VASP (PBEsol) run on GaSe, doped with 10^17.5 cm⁻³ Zn, grown at 700 °C with anion share 1 (remark: in holes, at the solubility limit) finished: log10 of the doping limit in cm⁻³ = 17.69
HSE06 run on Cs3YAs2O6 [P-3m1] finished: calculated band gap = 4.25 eV